First-principles data

Compound	Functional	Result
oxygen on the (0001) face of technetium subjected to +6% strain	PET-MAD (a learned potential)	E_ad of O at 1/4 ML coverage -4.91 eV; differential O adsorption energy from 1/4 to 1/2 ML -4.54 eV; O adsorption energy (θ = 1/2 → 1 ML) -4.11 eV; perpendicular O–substrate stretch at θ = 1/4 ML 481 1/cm
a (10-11) grain boundary in Ru with C in hole 2	LDA (CP2K, unrelaxed, basis: double-ζ polarised)	specific GB resistivity γ 0.4735 fΩ m²
Σ3(112) copper grain boundary with sulfur in interstice 1, oxygen in interstice 2 and another oxygen atom replacing the host atom at the tight site	r2SCAN (our DFT code, relaxing)	average segregation energy per defect -0.756 eV; grain-boundary energy γ_GB -1.65 J m-2; excess volume 2.06 angstrom
O₂ on O(1/2 ML)/Pt(1 ML)/Ag(111)	PET-MAD (a learned potential)	energy barrier for O₂ dissociation 0.50 eV; dissociative chemisorption energy ΔE_diss of O₂ -0.91 eV
Σ27(552) grain boundary in Mo with substitutional S at both the loose and tight sites	PET-MAD (a learned potential)	average segregation energy per defect -1.81 eV; grain-boundary energy γ_GB 0.388 J m-2; excess volume 1.06 angstrom
Si⁰→Si³⁺→O jump of nitrogen in Si(001)/SiO₂ interface model B (entry 5: Si-Si distance 2.34 Å, Si-O-Si angle 137°) at an applied strain of -1.2%	PET-MAD (a learned potential)	energy change ΔE of the diffusion jump 6.31 eV; activation barrier E_a for the diffusion jump 6.41 eV
carbon jump from O-site NH via Si⁴⁺ to O, around site 4 (Si-O-Si bond angles 126° and 162°) in model A of the Si(001)/SiO₂ interface strained by +4.0%	r2SCAN (VASP, on a learned potential's structure)	energy change ΔE of the diffusion jump 2.10 eV; activation barrier E_a for the diffusion jump 3.40 eV
Σ11(332) tungsten grain boundary with oxygen occupying interstice 3 and hydrogen replacing the host atom at the spacious site	DFT (r2SCAN)	average segregation energy per defect -1.57 eV; grain-boundary energy γ_GB 0.416 J m-2; excess volume 1.12 angstrom; specific GB resistivity γ 2.091 fΩ m²
a Σ17(530) grain boundary in W with F in hole 1 and S in hole 3 and its tight atom taken out	r2SCAN (VASP, on a learned potential's structure, mesh ang: 32)	average segregation energy per defect -3.18 eV; grain-boundary energy γ_GB -0.51 J m-2
Si⁴⁺–O–Si⁴⁺ diffusion path of sulfur across site 1 (Si–O–Si = 119°) in a-SiO₂ structure A	HSE06 (VASP, on relaxed structures)	energy change ΔE of the diffusion jump -0.0569 eV; activation barrier E_a for the diffusion jump 0.838 eV
Σ19(116) grain boundary in Mo (structure 2) with C at interstitial site 2	PET-MAD (a learned potential)	average segregation energy per defect -1.98 eV; grain-boundary energy γ_GB 1.04 J m-2; excess volume 0.233 angstrom
a Σ11(332) grain boundary in Mo with S in hole 3 and O for its roomy atom and C for its tight atom	PET-MAD (a learned potential)	average segregation energy per defect -1.43 eV; excess volume 1.60 angstrom
Sb-for-Si substitution at plane 1, site 1 (4-fold coordinated by Si) in a-Ni₀.₅₀Si₀.₅₀-on-Si contact sample 3	a tunnelling model on HSE06 + spin-orbit coupling	base-10 logarithm of the contact resistivity in Ω·cm² -8.97
O/Ru(0001) after exposure to 7 L of O₂ at 400 K	the mean of r2SCAN and BEEF-vdW	adsorption energy of the last O atoms added -2.26 eV; average oxygen chemisorption energy -2.62 eV
oxygen adsorbed on a Pt bilayer on Pd(111) at a strain of +2.2%	the mean of r2SCAN and BEEF-vdW	E_ad of O at 1/4 ML coverage -1.26 eV; differential O adsorption energy from 1/4 to 1/2 ML -0.744 eV; ΔWF at 1/4 ML coverage 0.18 eV; perpendicular O–substrate stretch at θ = 1/4 ML 433 1/cm; surface–subsurface layer swap energy with adsorbed O 0.00 eV atom⁻¹
Ru (11-23) grain boundary with B at interstitial site 1	r2SCAN (CP2K, on a learned potential's structure)	specific GB resistivity γ 0.6821 fΩ m²
a-Ti₀.₅₀(Si,Ge)0.50/Si₀.₅Ge₀.₅ contact sample 13 with Sb incorporated on Ge site 3 (layer 2, neighbouring atoms: 1 Ti, 3 Ge, 1 Si)	r2SCAN (VASP, relaxed, spin orbit: False)	E_seg (bulk → site) -1.08 eV; electron barrier height shift -0.131 eV; dopant-induced volume change 8.94 Å3
Si atom hopping along the Si(III)–O–Si(IV) linkage at the interface between Si(110) and SiO₂ (structure D, +2.0% strain, crossing 3 with a 125° Si–O–Si angle)	HSE06 (CP2K, on relaxed structures)	energy change ΔE of the diffusion jump 0.486 eV; activation barrier E_a for the diffusion jump 1.56 eV
Σ9(221) grain boundary in Cu with C in hole 1 and C in hole 3 and O for its roomy atom, in a 2-fold cell	r2SCAN (our DFT code, relaxing)	average segregation energy per defect -0.815 eV; grain-boundary energy γ_GB -0.163 J m-2; excess volume 0.762 angstrom; specific GB resistivity γ 0.7875 fΩ m²
substitutional tin impurity at the amorphous-Ni₀.₅₀Si₀.₅₀-on-Si contact (sample 2, atomic plane 2, Si site 4, first shell of 1 Ni and 4 Si)	PET-MAD (a learned potential, unrelaxed)	E_seg (bulk → site) 0.32 eV
Se for Ge in plane 2 (site 3, with 1 Ti and 4 Ge as neighbours) at a contact of amorphous Ti0.50Ge0.50 on Ge, sample 1	DFT (r2SCAN)	dopant-induced volume change -5.56 Å3; residual energy following removal of the dopant impurity 0.00055 eV; magnitude of the volume change remaining once the dopant is removed 0.37 Å3
substitutional sulfur impurity at the amorphous-Ti₀.₅₀Si₀.₅₀-on-Si contact (sample 11, atomic plane 1, Si site 3, first shell of 6 Ti and 2 Si)	a tunnelling model on HSE06 + spin-orbit coupling	base-10 logarithm of the contact resistivity in Ω·cm² -8.82
As in a void on the film side of the a-Ti₀.₅₀Ge₀.₅₀/Ge interface (sample 1, site 1, coordinated by 3 Ti and 5 Ge)	r2SCAN (VASP, unrelaxed)	E_seg (bulk → site) 0.595 eV; electron barrier height shift -0.0695 eV
Sn for Si in plane 4 (site 1, with 2 Ge and 2 Si as neighbours) at a contact of amorphous Ti0.50(Si,Ge)0.50 on Si0.5Ge0.5, wide sample 1	PET-MAD (a learned potential, unrelaxed)	E_seg (bulk → site) -0.0508 eV